Calculated properties

CHC(C)OH adsorbed on the Ir(100) surface was studied in rev-vdW-DF2, where its shortest adsorbate-to-substrate C–Ir bond distance equals 1.93 Å, its intra-adsorbate C–C bond length equals 1.43 Å, its C-H bond length of the adsorbed species equals 1.10 Å, its C-O bond length of the adsorbed species equals 1.33 Å and its O-H bond length of the adsorbed species equals 0.98 Å.